First-principles data

| formula | symmetry | functional | ΔE_f [eV atom⁻¹] |
|---|---|---|---|
| orthorhombic Mo-Pt-Pd compound MoPtPd | Imm2 | MACE-MPA-0 (machine-learned potential) | -0.3 |